Calculated properties

| Crystal | Space group | System | Theory | Result |
|---|---|---|---|---|
| CoPtNiSi3 | R3m, no. 160 | (11-20) surface plane, t_film = 3.7 Å | r²SCAN+rVV10 | calculated energy gap 0.00 eV |
| CaAgF3 | R3c, no. 161 | - | HSE | calculated maximum bandgap in the neighbourhood of the Fermi energy 4.306 eV; calculated electronic gap between occupied and empty levels 4.306 eV |